Calculated properties

At the r2SCAN level, N_O in amorphous Ga-Zn oxide (Ga:Zn = 5:1) (O site originally coordinated by three Ga atoms at 1.84, 1.88 and 1.90 Å) (remark: a learned potential made the glass; not checked against measurements, and a related check on crystals missed; the RPA puts such levels lower in energy; one site in one model) shows a transition level below conduction band (+1/-1) of 1.44 eV.
At the HSE06 (relaxed in HSE06) level, oxygen interstitial (O_i) in a-In-Ga-Zn-O with In:Ga:Zn = 2:1:2 (site hosting a peroxide anion at net defect charge 0, cation–O distances 1.95 Å (Zn) and 2.14 Å (In) for one atom, 2.17 and 2.34 Å (both In) for the other) (remark: a learned potential made the glass; not checked against measurements, and a related check on crystals missed; one site in one model) shows a transition level below conduction band (0/-1) of 0.25 eV.
At the HSE06 (relaxed in HSE06) level, F on O's site in amorphous In-Zn oxide (In:Zn = 1:3) (at an O site originally bonded to Zn at 1.95 Å, Zn at 1.99 Å, Zn at 2.04 Å, In at 2.08 Å) (remark: a learned potential made the glass; not checked against measurements; one site in one model; one of its charges may have a lower form; may include the glass's own relaxation; the ion has left its site, so it's more like an interstitial near a neutral vacancy; includes a lasting rearrangement of the glass) shows a transition level below conduction band (+1/-1) of -0.95 eV.
According to HSE06, H at an interstitial site in amorphous In-W oxide (In:W = 14:1 at. ratio) (156-atom model no. 4) (remark: a learned potential made the glass; not checked against measurements; the RPA puts such levels lower in energy; the trap may ionise in a larger cell) has a transition level below conduction band (+1/-1, between each charge's most stable site) of -0.69 eV.
At the DD-PBE0 level, interstitial molecular O2 in low-density amorphous InGaZnO4 (ρ = 4.75 g/cm³) (adjacent to a void, where the 0 charge state is a spin-triplet O2 molecule with one O coordinated to Zn at 2.42 Å and the other to no cation) (remark: a learned potential made the glass; not checked against measurements, and a related check on crystals missed; one site in one model) shows a transition level below conduction band (0/-2) of 0.94 eV, a transition level below conduction band (0/-1) of 1.06 eV and a transition level below conduction band (-1/-2) of 0.82 eV.
According to DD-RSH-CAM, a Zn dopant on a Ge site in orthorhombic GeSe (remark: a charge may not be stable) has a transition level below conduction band (0/-2) of 0.08 eV.
According to HSE06, oxygen interstitial (O_i) in a-In-Ga-Zn-O with In:Ga:Zn = 3:1:2 (site whose relaxed q = 0 state is a peroxy group, bonds in Å: first O to Ga 1.86 and In 2.27, second O to Zn 2.02 and In 2.32) (remark: a learned potential made the glass; not checked against measurements, and a related check on crystals missed; the RPA puts such levels lower in energy; one site in one model) has a transition level below conduction band (0/-2) of 0.59 eV.
At the DD-PBE0 level, O at an interstitial site in amorphous In-Ga oxide (In:Ga = 1:1 at. ratio) (site hosting a peroxide anion at net defect charge 0, cation–O distances 1.91 Å (Ga) and 2.38 Å (In) for one atom, 2.12 and 2.13 Å (both In) for the other) (remark: a learned potential made the glass; not checked against measurements, and a related check on crystals missed; a single hole may be bound too weakly; one site in one model) shows a transition level below conduction band (0/-1) of 0.68 eV, a transition level below conduction band (-1/-2) of 1.52 eV, a transition level above valence band (0/-1) of 2.81 eV and a transition level above valence band (-1/-2) of 1.97 eV.
According to DD-RSH-CAM, Ti on Mo's site in 2H-MoS2 (P63/mmc) (remark: less sure for a partly filled d or f shell; this method missed its lab check) has a transition level below conduction band (-1/-2) of 0.55 eV.
According to HSE06, hydrogen interstitial (H_i) in a-In-Sn-Zn-O with In:Sn:Zn = 1:1:1 (150-atom model no. 2) (remark: a learned potential made the glass; not checked against measurements; the RPA puts such levels lower in energy) has a transition level below conduction band (+1/-1, between each charge's most stable site, counting only the hydride at -1) of -1.25 eV and a transition level below conduction band (+1/-1, between each charge's most stable site) of -0.74 eV.
At the HSE06 level, fluorine substituting for oxygen in amorphous indium gallium zinc oxide (In:Ga:Zn = 3:2:1) (mean of the values at the individual sites) (remark: a learned potential made the glass; not checked against measurements; some of its traps are shallow in r2SCAN, and may ionise in a larger cell) shows a transition level below conduction band (+1/-1) of -0.87 eV.
At the HISS level, chlorine substituting for oxygen in amorphous indium gallium zinc oxide (In:Ga:Zn = 2:3:1) (O site, d(Ga–O) = 1.84, 1.87 Å and d(In–O) = 2.07 Å in the defect-free cell) (remark: a learned potential made the glass; not checked against measurements; one site in one model; one of its charges may have a lower form; the ion has left its site, so it's more like an interstitial near a neutral vacancy; includes a lasting rearrangement of the glass) shows a transition level below conduction band (+1/-1) of -0.16 eV.